Crystal	Space group	Case	Method	WF [eV]
Co8Ni3(401) surface	C2/m, No. 12	-	DFT (r2SCAN)	4.50
In2S	R-3m	(10-11) surface	r2SCAN+rVV10	3.81
CsMo6Te7(3-1-21) surface	R-3, No. 148	-	RPBE	4.34
V2RuOs(111) surface	Fm-3m, No. 225	-	DFT (r2SCAN)	4.19
HfMoO4(11-1) surface	P2_1/c, No. 14	-	r2SCAN+rVV10	4.34
uranium tetraaluminide (UAl4)	Imma, No. 74	(101)-oriented surface	DFT (r2SCAN)	3.97
B2 ZrPd	Pm-3m	(110) surface	DFT-LDA	3.93
LaSm3(0001) surface	P6_3/mmc, No. 194	-	DFT (r2SCAN)	3.33
La5Ge3(0001) surface	P6_3/mcm, No. 193	-	DFT (PBEsol)	2.34
Zr2TiRh3(110) surface	Immm, No. 71	-	DFT (r2SCAN)	3.95
La2Ni(001) surface	Pnma, No. 62	no spin	DFT (r2SCAN)	2.32
Zr5NiSb3(21-30) surface	P6_3/mcm, No. 193	no spin	DFT (PBEsol)	4.06
Sc2Zr3N4(31-2) surface	C2/m, No. 12	-	DFT (r2SCAN)	2.76
V3C2(001) surface	Cmcm, No. 63	-	r2SCAN+rVV10	4.02
HfTaN	P4/nmm	(210) surface	DFT (r2SCAN)	3.48
Y2AgS(10-11) surface	R-3m, No. 166	-	DFT (r2SCAN)	3.00
TiAuAl(10-12) surface	P6_3/mmc, No. 194	-	r2SCAN+rVV10	4.32
NiAs-type ZrTe	P63/mmc	(20-21) surface	r2SCAN+rVV10	3.64
L10 CoPt(100) surface	-	-	r2SCAN+rVV10	4.76
Ca2Al7(11-20) surface	R-3m, No. 166	-	DFT-LDA	4.12
SmCo2Si2(116) surface	I4/mmm, No. 139	no spin	DFT (PBEsol)	3.95
HfNi12Ga3(114) surface	P4/mmm, No. 123	-	DFT (r2SCAN)	4.75
thorium dodecaboride (ThB12)	Fm-3m, No. 225	(211)-oriented surface	r2SCAN+rVV10	4.51
Pt3Ge2(111) surface	Cmcm, No. 63	-	DFT (PBEsol)	5.04